an extra H atom in amorphous Ti35Al15N50, mean over cells, without zero-point energy
functional: r2SCAN
remark: not checked against measurements; one hop may have a higher saddle; for H in metallic glasses such barriers are mostly above the measured ones; a learned potential made the glass
activation energy of permeation (per atom, from H2 gas): 1.38 eV
activation energy of diffusion: 2.05 eV

added carbon atom in amorphous WSi2, mean over sampled cells, zero-point vibrations neglected
functional: PBEsol on rescaled r2SCAN geometries
remark: not checked against measurements; a cell of the glass isn't fully settled; for H in metallic glasses such barriers are mostly above the measured ones; a learned potential made the glass
activation energy of permeation (per atom, from diamond): 2.41 eV
activation energy of diffusion: 2.08 eV

an extra N atom in amorphous Ru50Ta50, mean over cells, without zero-point energy
functional: RPBE on rescaled r2SCAN geometries
remark: not checked against measurements; for H in metallic glasses such barriers are mostly above the measured ones; a learned potential made the glass
activation energy of permeation (per atom, from N2 gas): 0.23 eV
activation energy of diffusion: 1.64 eV

added oxygen atom in amorphous Ta4N5, highest transition state along the easiest infinite diffusion path in a single cell, Ta neighbor distances 1.96/1.96/2.07 Å, no ZPVE
functional: r2SCAN
remark: not checked against measurements; for H in metallic glasses such barriers are mostly above the measured ones; a learned potential made the glass
activation energy of permeation (per atom, from triplet O2 gas): -0.99 eV
activation energy of diffusion: 3.09 eV

an extra H atom in amorphous Ru50Ta50, mean over cells, without zero-point energy
functional: RPBE on rescaled r2SCAN geometries
remark: the same calculation in r2SCAN missed its lab check on diffusion barriers; for H in metallic glasses such barriers are mostly above the measured ones; a learned potential made the glass
activation energy of permeation (per atom, from H2 gas): 0.35 eV
activation energy of diffusion: 0.50 eV

an extra H atom in amorphous Ir45Ta55, in one cell, at the highest saddle of the easiest endless path, with nearby atoms Ta 1.80, Ta 1.80, Ta 1.83 Å away, without zero-point energy
functional: RPBE on rescaled r2SCAN geometries
remark: the same calculation in r2SCAN missed its lab check on diffusion barriers; for H in metallic glasses such barriers are mostly above the measured ones; a learned potential made the glass
activation energy of permeation (per atom, from H2 gas): 0.62 eV
activation energy of diffusion: 0.82 eV

added hydrogen atom in amorphous Ta2N, in one cell, at the highest saddle of the easiest endless path, with nearby atoms Ta 2.04, Ta 2.05, N 2.09, N 2.14, Ta 2.22, Ta 2.27, Ta 2.46 Å away, without zero-point energy
functional: RPBE on rescaled r2SCAN geometries
remark: not checked against measurements; for H in metallic glasses such barriers are mostly above the measured ones; a learned potential made the glass
activation energy of permeation (per atom, from H2 gas): 0.53 eV
activation energy of diffusion: 0.80 eV

an extra H atom in amorphous WN, in one cell, at the highest saddle of the easiest endless path, with nearby atoms W 1.76, W 1.79, W 1.84, N 2.00 Å away, without zero-point energy
functional: PBEsol on rescaled r2SCAN geometries
remark: not checked against measurements; for H in metallic glasses such barriers are mostly above the measured ones; a learned potential made the glass
activation energy of permeation (per atom, from H2 gas): 1.25 eV
activation energy of diffusion: 1.68 eV

added oxygen atom in amorphous Ta2N, highest transition state along the easiest infinite diffusion path in a single cell, Ta neighbor distances 1.95/2.00/2.00 Å, no ZPVE
functional: r2SCAN
remark: not checked against measurements; for H in metallic glasses such barriers are mostly above the measured ones; a learned potential made the glass
activation energy of permeation (per atom, from triplet O2 gas): -2.14 eV

added hydrogen atom in amorphous Ta4N5, in one cell, at the highest saddle of the easiest endless path, with nearby atoms N 1.25, N 1.36, Ta 2.06, Ta 2.40, Ta 2.59 Å away, without zero-point energy
functional: RPBE on rescaled r2SCAN geometries
remark: not checked against measurements; for H in metallic glasses such barriers are mostly above the measured ones; a learned potential made the glass
activation energy of permeation (per atom, from H2 gas): 1.80 eV
activation energy of diffusion: 1.78 eV

added hydrogen atom in amorphous Ni50Zr50, in one cell, at the highest saddle of the easiest endless path, with nearby atoms Ni 1.65, Zr 2.06, Zr 2.08, Zr 2.14 Å away, without zero-point energy
functional: RPBE on rescaled r2SCAN geometries
remark: the same calculation in r2SCAN missed its lab check on diffusion barriers; for H in metallic glasses such barriers are mostly above the measured ones; a learned potential made the glass
activation energy of permeation (per atom, from H2 gas): -0.06 eV

added oxygen atom in amorphous Ti37Al27C36, mean over sampled cells, zero-point vibrations neglected
functional: PBEsol on rescaled r2SCAN geometries
remark: not checked against measurements; for H in metallic glasses such barriers are mostly above the measured ones; a learned potential made the glass
activation energy of permeation (per atom, from triplet O2 gas): -3.03 eV

added hydrogen atom in amorphous MoN, mean over sampled cells, zero-point vibrations neglected
functional: PBEsol on rescaled r2SCAN geometries
remark: not checked against measurements; an unconverged hop may be higher; for H in metallic glasses such barriers are mostly above the measured ones; a learned potential made the glass
activation energy of permeation (per atom, from H2 gas): 0.84 eV
activation energy of diffusion: 1.32 eV

added carbon atom in amorphous TaN, in one cell, at the highest saddle of the easiest endless path, with nearby atoms N 1.37, Ta 2.04, Ta 2.26, Ta 2.27 Å away, without zero-point energy
functional: PBEsol on rescaled r2SCAN geometries
remark: not checked against measurements; for H in metallic glasses such barriers are mostly above the measured ones; a learned potential made the glass
activation energy of permeation (per atom, from diamond): 3.34 eV
activation energy of diffusion: 3.38 eV

an extra Cl atom in amorphous TaN, in one cell, at the highest saddle of the easiest endless path, with nearby atoms Ta 2.29, Ta 2.32, N 2.46, N 2.50, N 2.58, Ta 2.63 Å away, without zero-point energy
functional: PBEsol on rescaled r2SCAN geometries
remark: not checked against measurements; an unconverged hop may be higher; for H in metallic glasses such barriers are mostly above the measured ones; a learned potential made the glass
activation energy of permeation (per atom, from Cl2 gas): 4.19 eV
activation energy of diffusion: 5.36 eV

an extra B atom in amorphous Ta2N, in one cell, at the highest saddle of the easiest endless path, with nearby atoms N 1.55, Ta 2.19, Ta 2.20, Ta 2.31, Ta 2.33, Ta 2.34, Ta 2.77 Å away, without zero-point energy
functional: PBEsol on rescaled r2SCAN geometries
remark: not checked against measurements; an unconverged hop may be higher; for H in metallic glasses such barriers are mostly above the measured ones; a learned potential made the glass
activation energy of permeation (per atom, from α-rhombohedral B): 1.46 eV
activation energy of diffusion: 2.56 eV

added nitrogen atom in amorphous Ta4N5, in one cell, at the highest saddle of the easiest endless path, with nearby atoms N 1.47, Ta 2.04, Ta 2.20, Ta 2.32, Ta 2.49 Å away, without zero-point energy
functional: PBEsol on rescaled r2SCAN geometries
remark: not checked against measurements; exchange with the host's own atoms wasn't searched, and may be easier; for H in metallic glasses such barriers are mostly above the measured ones; a learned potential made the glass
activation energy of permeation (per atom, from N2 gas): 1.89 eV
activation energy of diffusion: 3.64 eV

added hydrogen atom in amorphous Ti60Ni40, mean over sampled cells, zero-point vibrations neglected
functional: r2SCAN
remark: this method missed its lab check on diffusion barriers; for H in metallic glasses such barriers are mostly above the measured ones; a learned potential made the glass
activation energy of permeation (per atom, from H2 gas): -0.16 eV
activation energy of diffusion: 0.64 eV

added oxygen atom in amorphous Ta50C25N25, mean over sampled cells, zero-point vibrations neglected
functional: r2SCAN
remark: not checked against measurements; a saddle's energy may be too low, if the glass itself settled; for H in metallic glasses such barriers are mostly above the measured ones; a learned potential made the glass
activation energy of permeation (per atom, from triplet O2 gas): -1.44 eV

an extra F atom in amorphous Mo2C, in one cell, at the highest saddle of the easiest endless path, with nearby atoms Mo 2.04, Mo 2.12, Mo 2.28, C 2.30, Mo 2.50, Mo 2.58 Å away, without zero-point energy
functional: RPBE on rescaled r2SCAN geometries
remark: not checked against measurements; for H in metallic glasses such barriers are mostly above the measured ones; a learned potential made the glass
activation energy of permeation (per atom, from F2 gas): 0.69 eV

added nitrogen atom in amorphous Ta36Si14N50, highest transition state along the easiest infinite diffusion path in a single cell, Ta neighbor distances 1.89/1.99/2.23 Å, no ZPVE
functional: RPBE on rescaled r2SCAN geometries
remark: not checked against measurements; a saddle's energy may be too low, if the glass itself settled; exchange with the host's own atoms wasn't searched, and may be easier; for H in metallic glasses such barriers are mostly above the measured ones; a learned potential made the glass
activation energy of permeation (per atom, from N2 gas): 1.69 eV

an extra N atom in amorphous W2N, in one cell, at the highest saddle of the easiest endless path, with nearby atoms W 1.96, W 2.00, W 2.25, W 2.30, W 2.33 Å away, without zero-point energy
functional: PBEsol on rescaled r2SCAN geometries
remark: not checked against measurements; exchange with the host's own atoms wasn't searched, and may be easier; for H in metallic glasses such barriers are mostly above the measured ones; a learned potential made the glass
activation energy of permeation (per atom, from N2 gas): 0.03 eV
activation energy of diffusion: 1.86 eV

added fluorine atom in amorphous TaN, in one cell, at the highest saddle of the easiest endless path, with nearby atoms Ta 2.07, N 2.21, N 2.22, N 2.22, Ta 2.22 Å away, without zero-point energy
functional: r2SCAN
remark: not checked against measurements; an unconverged hop may be higher; for H in metallic glasses such barriers are mostly above the measured ones; a learned potential made the glass
activation energy of permeation (per atom, from F2 gas): -1.18 eV
activation energy of diffusion: 2.94 eV

added oxygen atom in amorphous Ta75Si25, mean over sampled cells, zero-point vibrations neglected
functional: r2SCAN
remark: not checked against measurements; for H in metallic glasses such barriers are mostly above the measured ones; a learned potential made the glass
activation energy of permeation (per atom, from triplet O2 gas): -2.03 eV

added oxygen atom in amorphous Ta50N32O18, mean over sampled cells, zero-point vibrations neglected
functional: RPBE on rescaled r2SCAN geometries
remark: not checked against measurements; the chain of hops may not join up in DFT; exchange with the host's own atoms wasn't searched, and may be easier; for H in metallic glasses such barriers are mostly above the measured ones; a learned potential made the glass
activation energy of permeation (per atom, from triplet O2 gas): -1.36 eV
activation energy of diffusion: 2.15 eV